Calculated properties

Within HSE06, a Ga–N defect pair (Ga_{Zr}–N_{O}) in monoclinic O2Zr (charge +3, spin 1/2, on the O site with 3 Zr at a mean 2.09 Å, about C1 symmetry, nucleus: Zr with 7 O at 2.03 to 2.43 Å, 3.44 Å from the atom with the most spin) (remark: the isotropic part is numerically unsure by about 3 MHz; the isotropic part lacks core polarization) is found to have an isotropic ⁹¹Zr hyperfine coupling a of -4.05 MHz.